| Compound | Symmetry | System | Functional | Remark | Result |
|---|---|---|---|---|---|
| α-quartz silica | No. 154 | F$_\text{i}$ defect, spin-polarized, total moment 0 μB at charge state +1 and 1 μB at charge state 0, not the lowest-energy structure but a metastable one at charge state +1 | HISS + one-dimensional multiphonon theory with HSE06 coupling | the same atoms are lower as another defect; one vibration describes it poorly; from an extrapolated curve; other routes probably dominate; such values missed their lab check badly, and real capture can be far faster | direct multiphonon-emission cross section for conduction-band electron capture at 300 K, q = +1 1.4e-15 cm² |
| gaseous NbO(NH2)2 | - | name: diamidooxoniobium | binary-encounter-Bethe (BEB) theory on G0W0 levels//ωB97X-D3(BJ) | not checked against measurements | ionization rate constant K$_{iz}$ for Maxwellian electrons at T$_e$ = 2 eV 6.1e-16 m³/s; ionization rate constant K$_{iz}$ for Maxwellian electrons at T$_e$ = 3 eV 3.8e-15 m³/s; ionization rate constant K$_{iz}$ for Maxwellian electrons at T$_e$ = 5 eV 2.1e-14 m³/s; ionization rate constant K$_{iz}$ for Maxwellian electrons at T$_e$ = 10 eV 9.5e-14 m³/s |
| InF$_3$(01$\bar{1}$2) surface | - | reaction In(tfac)* + F* + Htfac(g) → In(tfac)2* + HF(g) (tfac = trifluoroacetylacetonate) at a top In atom (originally bonded to 6 F), cell area 1.17 nm² | HSE06-D3(BJ)//r²SCAN+rVV10 | not checked against measurements; a state may be metastable | reaction energy for uptake of the ligand 0.18 eV |
| nitrided SiO$_2$ film on the polar 4H-SiC surfaces | - | Si atom (bonded to 2 O at 1.57 to 1.60 Å, 1 H at 1.64 Å and 1 N at 1.66 Å; 3.0 Å from the defect's centre; 1.4 Å into the amorphous SiO2 from the interface at the Si face (0001) of 4H-SiC) at an O vacancy (charge +1; spin moment 1 μB; 2.0 Å into the amorphous SiO2 from the interface at the Si face (0001) of 4H-SiC) in a stack | HSE06 ΔSCF | atoms' shifts narrowly missed their lab check; one small model of the interface; the mean of any spin-split line; atoms move off their sites; the carrier is trapped on other atoms nearby; the frozen core made Si's shifts 12% too large in test molecules; includes this model's interface dipole | Si 2p core-level shift relative to the mean binding energy inside defect-free 4H-SiC 2.55 eV |
| the aqueous cleavage of the Si-Si bond of SiH2(OH)-SiH3 (a cluster model of silicon) by HF2⁻ with NH4⁺ | - | 3 further explicit waters, etchant at 1 mol/L, its parts already together, associative path | ωB97M-V/SMD//B3LYP-D4 | this method missed its lab check; the change with temperature is unreliable; rough, as its top isn't a saddle | effective activation Gibbs energy at 80 °C (maximum rise above the lowest preceding minimum, reactants included) 81.7 kJ mol⁻¹; base-10 logarithm of the per-bond Eyring rate in s⁻¹ at 80 °C and a pre-associated etchant concentration of 1 mol L⁻¹ 0.8 |
| diamond cubic Si | Fd-3m | interstitial Ru, neutral, 2 unpaired electrons | HSE06 | from a small supercell, whose images affect the defect strongly | d_Ru–Si (4 nearest Si) 2.44 Å; Ru–Si stretching force constant for the 4 nearest Si neighbors 4.3 eV/Å²; interatomic distance r between Ru and its 5th–10th closest Si atoms 2.72 Å; radial spring constant between ruthenium and the 5th to 10th closest silicon atoms 1.5 eV/Å² |
| Ga-Zn-O in the amorphous phase (Ga:Zn at. ratio 2:1) | - | Ga atom (bonded to 4 O; 2.52 Å from the defect) at an O vacancy (charge 0; the missing O was bonded to 2 Ga and 1 Zn; nearest metals Ga at 1.6 Å, Zn at 1.8 Å, Ga at 2.3 Å, Ga at 2.5 Å and Zn at 3.4 Å) | r²SCAN | not checked against measurements; a learned potential made the glass; with the core hole its sign may differ | initial-state chemical shift of the Ga 1s binding energy from its mean in the defect-free film 0.29 eV; initial-state Ga 1s core-level binding energy shift relative to the same atom in the defect-free structure 0.33 eV |
| cubic diamond (carbon) | - | Rh$_\text{C}$ defect, charge 0, spin 1/2, about C3v symmetry, nucleus: C with 4 C at 1.52 to 1.55 Å, 5.44 Å from the atom with the most spin, mean of 3 alike | DD-PBE0 on HSE06 geometries | - | isotropic ¹³C hyperfine coupling constant 11.2 MHz; dipolar ¹³C hyperfine coupling constant T (A∥ = a$_{iso}$ + 2T) 1.12 MHz; N↑ − N↓ in the atom's Voronoi cell 0.009 electrons |
| Nb$_4$N$_3$ | No. 139 | O$_\text{i}$ defect, a further low-energy defect structure, 6 Nb adjacent to the O atom, which lies 2.07 Å from the closest ideal Nb site | r²SCAN+rVV10 on rescaled r²SCAN geometries | not checked against measurements; the lowest interstitial has a host atom off its site, which may take a high barrier to reach | energy relative to r2SCAN's most stable site (O next to 6 Nb, host N displaced off the lattice sites), without zero-point energy 0.18 eV |
| elementary step SiH$_2$Cl$_2$* → SiHCl$_2$* + H* on the Si termination of Mo$_3$Si(110) at 7.4 nm⁻² Br precoverage | - | A = 1.35 nm² | RPBE//rev-vdW-DF2 | the saddle has no imaginary mode on a rigid slab; the layer rearranges into a higher form than its reference, and a lower one may exist; it binds differently on the clean surface | ΔΔE_TS (covered − clean, each vs. gas phase) 2.99 eV |
| hydrogen interstitial defect in a-In-Sc-O, In/Sc = 5/1 | - | - | r²SCAN | a learned potential made the glass; not checked against measurements; only 4 of 12 sites gave a value; in r2SCAN it would probably ionise first at most sites | site-to-site spread (SD) of the lowest single-jump barrier, metal-site H to OH, q = -1 0.27 eV |
| clean β-Si$_3$N$_4$(0001) surface | - | C atom (bonded to O and Co, and to N of the surface; one of 2 alike) of intact adsorbed CoCp(CO)2, surface coverage 0.67 nm⁻² | r²SCAN+rVV10 | the surface is metastable, as it has a lower form | d_C-O 1.37 Å; d_C-Co 1.83 Å; C–N bond length to the surface 1.35 Å; height along the surface normal, measured from the adsorbate-free slab's topmost heavy atom 0.7 Å |
| interstitial Ag near the interface of amorphous Al2O3 on amorphous InGa3Zn2O8 | - | 1.5 Å into the amorphous InGa3Zn2O8 from interface 2, bonded to 4 O at charge +3, bonded to 3 O + 1 Zn at charge +1 | r²SCAN | one site in one model; includes a wider rearrangement of the stack; the defect moves or rebonds away from this site; not converged with the cell's size | effective correlation energy U for defect charge q = +2 -0.02 eV |
| amorphous indium gallium zinc oxide with an atomic ratio of In:Ga:Zn = 1:3:2 | - | O atom (neighbours Ga at 1.88 Å (which has 4 O), Zn at 1.99 Å (4 O), Zn at 2.08 Å (5 O), Zn at 2.20 Å (4 O); 2.79 Å from the defect) at an O vacancy (charge 0; the missing O was bonded to 2 In and 2 Zn; nearest metals Zn at 1.4 Å, In at 1.8 Å, Zn at 2.3 Å, In at 3.1 Å and Zn at 3.2 Å) | LAK on r²SCAN geometries | such values missed their lab check; a learned potential made the glass | C_Q(¹⁷O) 3.57 MHz; asymmetry η$_Q$ of the quadrupole coupling tensor 0.60 |
| In-Zn-O in the amorphous phase (In:Zn at. ratio 2:1) | - | In atom (bonded to 5 O; 2.60 Å from the defect) at two interstitial H from a split H2 (charge 0; as one H on metal and a hydroxyl; the metals nearest to either H are Zn at 1.6 Å, Zn at 1.7 Å, In at 2.6 Å, Zn at 2.6 Å and In at 2.6 Å) | r²SCAN | not checked against measurements; a learned potential made the glass; with the core hole its sign may differ | initial-state chemical shift of the In 1s binding energy from its mean in the defect-free film 0.15 eV; initial-state In 1s core-level binding energy shift relative to the same atom in the defect-free structure 0.18 eV |
| aqueous oxidation of the SiH$_2$-Si back bond at an edge site of an H-capped Si10 cluster modelling silicon (100), by peracetic acid with HF | - | 3 extra waters included explicitly, relative to the preassociated etchant at 1 M, multistep oxidation path | LC-ωPBE-D3(BJ)/SMD//B3LYP-D4 | this method missed its lab check | reactant-complex free energy at 25 °C, referenced to the free reactants 18.4 kJ mol⁻¹; Gibbs free energy of the first transition state (Si-O bond formation) relative to the separated reactants at 25 °C 116.0 kJ mol⁻¹; G$_{rel}$ of the intermediate (adduct, 25 °C, separated reactants as reference) 109.2 kJ mol⁻¹; relative Gibbs energy of TS2 at 25 °C (forming Si–O, breaking Si–Si and O–O, separated reactants = 0) 142.2 kJ mol⁻¹; Gibbs free energy of the product complex relative to the separated reactants at 25 °C -440.9 kJ mol⁻¹ |
| chlorine-passivated α-Al$_2$O$_3$(0001), 5.1 terminal Cl + 5.1 bridging OH per nm² | - | C atom (in C4H10AlO; bonded to H, O and 2 C) of the adsorbed product of the step O-H* + AlMe2(OiPr) → O-AlMe(OiPr)* + CH4, surface coverage 0.73 nm⁻² | PBEsol ΔSCF on r²SCAN+rVV10 geometries | not checked against measurements; the product may have lower forms | ΔBE(C 1s) vs. C bonded to H, O and 2 C in AlMe2(OiPr)(g) 0.92 eV |
| Ta on Si sites of the (113) twin boundary in the C54 polymorph of TiSi$_2$ | - | 1.4 solutes/nm², a < b < c setting | r²SCAN | - | minimum Ta–Si separation 2.65 Å; minimum Ta–Ti separation 2.79 Å; net Bader charge of the Ta solute atom 0.68 e; change in grain boundary normal expansion with respect to the clean boundary 0.07 Å |
| cubic BN (F-43m) doped with C on 1.56% of the N sites (1.3×10²¹ cm⁻³) | - | ordered neutral dopants, r2SCAN lattice parameters of the pristine host, site symmetry 3m, spin-orbit coupling neglected | TASK on r²SCAN geometries | not checked against measurements; another form is close in energy, and other methods may prefer it | theoretical mean height above the valence band edge of the minority-spin impurity band in the forbidden gap 0.56 eV; theoretical bottom of the dopant-induced minority-spin band in the bandgap, referenced to the top of the valence band 0.25 eV; theoretical top of the spin-down (minority) in-gap impurity band, referenced to the valence band top 0.81 eV; occupancy of the minority-spin in-gap impurity band 0.0 %; C character of the minority-spin in-gap impurity band 25 %; weight of the minority-spin in-gap impurity band on the neighbors of C 18 % |
| reconstructed, initially unterminated m-HfO$_2$(001) with 2 Cl substituting for each O (2.8 per nm²) | - | recoil ejection of HfCl from the surface, one trajectory at a recoil energy of 25.31 eV, collective outward-normal kick to HfCl including bridging ligands, 5 Hf-O, 1 Hf-Cl and 1 Cl-Hf surface bonds, Hf 3.62 Å below the highest atom, 1.06 nm² cell, 0 K, departing species defined as the kicked atoms and any ligands hanging on them, excluding any that split off | r²SCAN molecular dynamics | - | M$_{frag}$ (atomic spheres) at 10.66 fs 0.00 μ_B; M$_{frag}$ (atomic spheres) at 22.89 fs 0.00 μ_B; M$_{frag}$ (atomic spheres) at 36.2 fs 0.00 μ_B; M$_{frag}$ (atomic spheres) at 48.23 fs 0.00 μ_B; M$_{frag}$ (atomic spheres) at 63.84 fs 0.00 μ_B; M$_{frag}$ (atomic spheres) at 80.13 fs 0.00 μ_B |
| the product complex of the gas-phase silylation Mo(CH2CHCH2)Cp(CO)2 + Si2Cl6 → Mo(SiCl3)Cp(CO)2 + SiCl3CH2CHCH2 | - | singlet | ωB97X-D3(BJ) | - | d(Si–C) for the bond formed by the reaction 1.85 Å; silicon-carbon bond order from Mayer analysis for the bond that the reaction forms 1.10 |
| Ru(CO)$_2$(NH$_3$)⁻ + CO⁺ ion-pair channel of gas-phase Ru(CO)$_3$(NH$_3$) under electron impact | - | - | CCSD(T)//ωB97X-D3(BJ) | not checked against measurements; some of this molecule's thresholds have a large triples correction | thermodynamic threshold (T = 0 K) 14.90 eV |
| NiAl | Pm-3m | Ru-O pair (Ru on Ni's site and O off-centre on a vacant Ni site), CsCl type structure, 108-site supercell, 4.34 Å apart, on lattice sites 4.96 Å apart, sharing 1 host neighbour, O beside 4 Al and 1 Ni | r²SCAN | not checked against measurements; may include binding to the vacancy beside O | pair binding energy (positive when binding is favorable) 0.050 eV |
| Al$_3$Ti (titanium trialuminide) | No. 139 | freestanding [100]-oriented nanowire, 1.02 nm in diameter,, D022, Al$_{15}$Ti$_5$ per repeat unit, i.e. 20 atoms | r²SCAN | magnetic here, unlike the bulk, perhaps spuriously; functionals differ widely on its moments; a lower magnetic state may have been missed | max. site magnetic moment 0.94 μ_B; minimum atomic magnetic moment m$_{min}$ (negative when opposite to the largest moment) -0.04 μ_B; signed sum of atomic magnetic moments in the 20-atom cell 2.79 μ_B |